DFT results

| Crystal | Space group | System | Functional | Unit cell dimension a [angstrom] | Unit-cell parameter c [angstrom] | Mass per unit volume [g/cm³] | ⟨dNN⟩ [angstrom] | Shortest Ru–neighbor distance in the first coordination shell [angstrom] | Maximum first-shell bond length around ruthenium [angstrom] |
|---|---|---|---|---|---|---|---|---|---|
| ordered Sr₀.₅Ca₀.₅RuO₃ | I4̄2m, tetragonal | +2% biaxial strain in the (001) plane | DFT (PBEsol) | 5.534 | 7.613 | 6.067 | 2.050 | 1.903 | 2.013 |